DFT results

La$_4$Sn$_3$ [I$\bar{4}$3d, cubic], neutral tin vacancy, cell size N$_{atoms}$ = 28
functional: DFT-r2SCAN
average outward relaxation of the first-neighbor shell around the defect: 0.064 Å
largest displacement magnitude among host-lattice atoms: 0.141 Å

Pb2CdS3 [Immm], neutral Cd vacancy, 30-atom cell
functional: DFT-r2SCAN
average outward relaxation of the first-neighbor shell around the defect: 0.214 Å
largest displacement magnitude among host-lattice atoms: 0.225 Å